| Formula | Space group | Functional | Result |
|---|---|---|---|
| Cr1 Mg30 O32 Sn1 | #123 | r2SCAN+U | nearest-neighbour Cr–O distance 1.96 Å; nearest-neighbour Mg–O distance 1.96 Å; nearest-neighbour Sn–O distance 2.28 Å |
| Cl7 Cs1 Sn2 Tl2 | #44 | r2SCAN+rVV10 | electron band mass 1.50 m₀ |
| HgOsO4 | C2/c | r2SCAN+rVV10 | reflectance at a wavelength of 450 nm 13 %; reflectance at a wavelength of 550 nm 32 %; reflectance at a wavelength of 633 nm 38 %; reflectance at a wavelength of 650 nm 38 % |
| Rh1 Sn1 Yb1 | #189 | r²SCAN | interband part of Im ε(ω) at a photon energy of 0.5 eV 89; interband part of Im ε(ω) at a photon energy of 0.75 eV 66; interband part of Im ε(ω) at a photon energy of 1 eV 49; interband part of Im ε(ω) at a photon energy of 1.25 eV 30; interband part of Im ε(ω) at a photon energy of 1.5 eV 23; interband part of Im ε(ω) at a photon energy of 2 eV 15 |
| La2 Sb2 Sr1 | #127 | r2SCAN+rVV10 | net magnetic moment μ 0.00 μB/atom |
| B1 Ba1 Li1 O3 | #14 | r²SCAN | electron band mass 0.91 m₀ |
| Ni3Zn4 | P63/m | r²SCAN | ΔE_f -0.17 eV per atom |
| Al2 Ti2 V3 | #12 | r²SCAN | average Bader volume of Ti 12.4 Å^3; average Bader volume of V 15.8 Å^3; average Bader volume of Al 17.8 Å^3 |
| Al5 Ga2 Mg4 | #10 | r²SCAN | width of the photon-energy range with hyperbolic dispersion 0.00 eV; mean imaginary part of the interband dielectric function from 800 to 2500 nm 81 |
| dicesium sodium ferricyanide | #14 | r²SCAN | bandgap pressure coefficient α_P -20.1 meV/GPa; theoretical ∂E_g/∂(ln V) 0.42 eV; theoretical dE_g^dir/d ln V 0.42 eV; volume scaling exponent of the magnetic moment 0.01; bulk modulus (K) 20.6 GPa |
| Co2 La3 N3 Si2 | #139 | r²SCAN | unscreened free-carrier plasma energy ħω_p 2.71 eV; lowest unscreened intraband plasma energy over electric-field directions 1.81 eV; lowest-energy plasmon 12.59 eV; α_s (opaque sample) 65 %; fraction of daylight transmitted by a 10-nm-thick film 43 %; width of the photon-energy range with hyperbolic dispersion 0.00 eV |
| Mn2 V3 | #123 | r²SCAN | volume 13.0 Å3/atom |